{"formula": "clean (111) facet of Cu", "case": "reaction Ru(EtCp)2 → Ru(EtCp)* + EtCp* (Ru(EtCp)2 = bis(ethylcyclopentadienyl)ruthenium) at a full inhibitor layer of pyridine (bound by pyridine → C5H4N* + ½ H2; 4.7 per nm²), 1.48 nm² periodic slab, gas held at 10 Pa", "xc": "transition-state theory on r2SCAN+rVV10", "remark": "not checked against measurements; a surface atom is drawn up, over an unknown barrier; from a constrained structure, not a true saddle; with estimated vibrations", "log10 of the pre-exponential factor for the reaction from the adsorbed state in s⁻¹ at 250 °C": 13.9, "log10[k(250 °C)/s⁻¹] for the adsorbed precursor state reacting": -26.6}
{"formula": "rearranged OH-terminated amorphous Al2O3 after adsorption of 0.9 HF/nm²", "case": "reaction HF(g) → HF(surface, split or whole), lateral cell area of 1.11 nm²", "xc": "rev-vdW-DF2//r2SCAN+rVV10", "remark": "not checked against measurements; a rebuilt layer, which a real surface needn't reach; one patch of a glass that a learned potential made", "ΔE_r averaged over coverage from 0 to this value [eV]": -1.75}
{"formula": "bare TiN(100)", "case": "reaction Ru(EtCp)2 → C14H17Ru* + H* (by C-H scission, on the surface's metal atoms; Ru(EtCp)2 = bis(ethylcyclopentadienyl)ruthenium) at a full inhibitor layer of methanethiol (bound by MeSH → CH3S* + ½ H2; 6.2 per nm²), less one molecule per cell,, 1.78 nm² cell", "xc": "rev-vdW-DF2//r2SCAN+rVV10", "remark": "not checked against measurements; a higher saddle may lie on the way", "transition-state energy referenced to the reactants at infinite separation [eV]": 2.14, "energy barrier with respect to the adsorbed state [eV]": 2.74, "change in transition-state energy on inhibition, inhibited minus uninhibited, most favourable site on each surface [eV]": 1.66}
{"formula": "2×2 adatom structure of clean Ge(111)", "case": "reaction Si2H6(g) → SiH3* + SiH3* (dissociative adsorption; SiH3 goes to the Ge adatom and SiH3 to the Ge rest atom) at an adatom and the nearest rest atom (bare Ge and bare Ge), 1.66 nm² slab cell", "xc": "HSE06-D3(BJ)//r2SCAN+rVV10", "remark": "r2SCAN+rVV10 missed its lab check on barriers", "activation energy with respect to the adsorbed reactant [eV]": 0.84, "apparent barrier referenced to separated reactants [eV]": 0.31, "reverse barrier height E_b,rev [eV]": 1.86, "overall energy barrier (largest rise from any state to a later one) [eV]": 0.84}
{"formula": "H2O2 adsorbate on a clean TiO2(101) substrate (anatase phase)", "case": "adsorbed without dissociation, 0.86/nm²", "xc": "HSE06-D3//r2SCAN+rVV10", "E_ads (negative for stable adsorption) [eV]": -0.97}
{"formula": "the gas-phase ion-pair formation e⁻ + ZrCl4(C2H4) → ZrCl3(C2H4)⁺ + Cl⁻ + e⁻", "xc": "PBE0-D3(BJ)//ωB97X-D3(BJ)", "remark": "not checked against measurements", "thermochemical threshold at 0 K [eV]": 7.63}
{"formula": "wurtzite-structure AlN with 8.33% of its cation sites occupied by In", "case": "(0001) film under +1% biaxial strain, one quasirandom Al44In4N48 supercell, lowest of the unconstrained polarization-reversal paths found, 48 f.u. reversed", "xc": "HSE06 on r2SCAN+rVV10 geometries", "remark": "not checked against measurements", "ferroelectric switching energy barrier [meV per formula unit]": 85.7}
{"formula": "the reaction AlClI3* → AlClI2* + I* on Al/Ni-terminated NiAl(110)", "xc": "harmonic transition-state theory on r2SCAN+rVV10//rev-vdW-DF2", "remark": "the same calculation in rev-vdW-DF2 missed its lab check on barriers; an adsorbate has partly split; the saddle has no imaginary mode on a rigid slab", "log10(k_f/s⁻¹) at 200 °C": 12.0, "log10(k_f/s⁻¹) at 300 °C": 12.1, "log10(k_f/s⁻¹) at 400 °C": 12.1}
{"formula": "the coincidence interface of Al3Sc(111) with N-terminated TiN(111)", "case": "matched at 1:4 surface cells, rotated by 0°, TiN strained by -3.4% and -3.4%", "xc": "r2SCAN", "remark": "this method missed its lab check; an idealized interface; the partner is strained, as a thick film wouldn't be; the parted face is only metastable", "work of adhesion (W_adh) [J/m^2]": 4.72}
{"formula": "amorphous InGaZnO4 with a low mass density of 5.24 g cm⁻³", "case": "Zn atom (neighbours O at 1.90, 1.99 and 2.12 Å; nearest metal In at 2.96 Å; 2.27 Å from the defect) at an O vacancy (charge +1; the missing O was bonded to 1 In and 3 Zn; nearest metals In at 1.9 Å, Zn at 2.3 Å, Zn at 2.3 Å, Zn at 2.5 Å and Ga at 3.8 Å)", "xc": "HSE06 on r2SCAN geometries", "remark": "not checked against measurements; a learned potential made the glass; the isotropic part lacks core polarization; this form is never the stable one in HSE06", "isotropic HFCC of ⁶⁷Zn [MHz]": 98.0, "principal value of A(⁶⁷Zn) with the smallest magnitude [MHz]": 93.0, "intermediate-magnitude ⁶⁷Zn A-tensor principal component [MHz]": 95.0, "⁶⁷Zn hyperfine principal value (largest in magnitude) [MHz]": 107}
{"formula": "reaction Ir(cyclo[C(CHCH3)CHCHCHCH])* → Ir* + cyclo[C(CHCH3)CHCHCHCH]* on Si-terminated IrSi(011) (axes b < a < c)", "xc": "RPBE//rev-vdW-DF2", "remark": "this method puts whole depositions too far uphill", "ΔE of reaction with adsorbates at infinite separation [eV]": 1.73}
{"formula": "the gas-phase dissociative ionization e⁻ + SiH2(OtBu) → SiH2⁺ + OtBu + 2 e⁻", "xc": "PBE0-D3(BJ)//ωB97X-D3(BJ)", "remark": "not checked against measurements", "thermochemical threshold at 0 K [eV]": 12.74}
{"formula": "α-cristobalite SiO2(101) slab with single (Q3) silanols at a coverage of 4.9 nm⁻²", "case": "O atom (in a molecule with no bond to the surface; bonded to H and C; donating an H bond to O) of intact adsorbed EtCOOH, adsorbed at a surface density of 0.61 × 10¹⁴ per cm²", "xc": "PBEsol ΔSCF on r2SCAN+rVV10 geometries", "remark": "not checked against measurements", "core-level O 1s binding-energy shift (relative to O bonded to H and C in gaseous EtCOOH) [eV]": -0.72}
{"formula": "SiC", "sg": "P63mc", "case": "4H phase, isotropic tensile stress", "xc": "r2SCAN", "shortest Si–C bond length at peak stress among bonds present in the unstrained crystal [Å]": 2.18, "d_max(Si–C) at peak stress over pairs that are neighbors at zero strain [Å]": 2.24}
{"formula": "amorphous indium-gallium oxide (1:5 In:Ga)", "case": "Ga atom (bonded to 4 O; 1.72 Å from the defect) at an O vacancy (charge +2; the missing O was bonded to 3 Ga; nearest metals Ga at 1.7 Å, Ga at 2.1 Å, Ga at 2.2 Å, Ga at 2.4 Å and Ga at 3.2 Å)", "xc": "r2SCAN", "remark": "not checked against measurements; a learned potential made the glass; without the cell's charged background, about 0.2 eV higher per unit of positive charge; with the core hole its sign may differ", "Ga 1s XPS binding energy shift (initial-state approximation) referenced to the mean of all Ga sites in the defect-free film [eV]": 0.16, "change in the atom's initial-state Ga 1s binding energy on introducing the defect [eV]": 0.06}
{"formula": "B interstitial at the (112)[1-10] symmetric tilt GB in C11b WSi2", "case": "Γ = 1/0.82 atoms/nm²", "xc": "r2SCAN", "remark": "not checked against measurements", "E_seg,min (bulk interstitial reference in WSi2, negative = bound) [eV]": -2.26}